P-3m1 La2O3(0001) on I-42d CuInS2(101) by r²SCAN+rVV10 with HSE06 band edges -> valence band offset ΔEv (positive if lower in CuInS2) -1.67 eV, conduction band offset ΔEc (positive if lower in CuInS2) 2.42 eV